Computed values

α-cristobalite SiO2(101) with 4.9 single silanols per nm², reaction O-Ru(C5H5)(CO)2* + H2O → O-Ru(OH)(CO)2* + CpH (co-reactant's ligand exchange; following O-H* + RuCpEt(CO)2 → O-Ru(C5H5)(CO)2* + C2H6; the grafted Ru is bonded to one O of the surface), 1.63 nm² cell by RPBE//r2SCAN+rVV10 (remark: not checked against measurements) → adsorption energy before reaction (negative if bound) -0.16 eV, energy change on going from the separated reactants to the separated products 1.65 eV, reaction energy at the most stable site found, from separated reactants to separated products 1.17 eV, energy of reaction from isolated reactants to adsorbed products, before any product desorbs 0.92 eV, energy cost of desorbing the gaseous product from the surface 0.73 eV